DFT results

1. an O vacancy near the interface of amorphous SiO2 on amorphous InGaZnO4, 4.3 Å into the amorphous SiO2 from interface 2, at a site bonded to 2 Si: HSE06 (remark: one site in one model; one charge is only metastable; includes a wider rearrangement of the stack; not converged with the cell's size; this method missed its lab check; includes rebonding) energy of the vertical +1 → +2 charge transition level measured from the valence band edge of amorphous InGaZnO4 1.11 eV, ionic relaxation energy in charge state +2 after a vertical transition from charge state +1 3.57 eV, ΔQ between the relaxed geometries of charge states +2 and +1 16.2 amu^½ Å
2. H_i point defect near the interface of a-HfO2 on a-InGaZnO4, depth of 0.3 Å in amorphous HfO2 from interface 1, 1 O neighbor(s) in charge state +1, 1 In and 1 Zn neighbor(s) in charge state -1: HSE06 (remark: one site in one model; a metastable level; its depth differs with its charge; this method missed its lab check; includes rebonding) energy of the vertical -1 → 0 charge transition level measured from the valence band edge of amorphous InGaZnO4 0.47 eV, ionic relaxation energy in charge state 0 after a vertical transition from charge state -1 0.60 eV, ΔQ between the relaxed geometries of charge states 0 and -1 18.6 amu^½ Å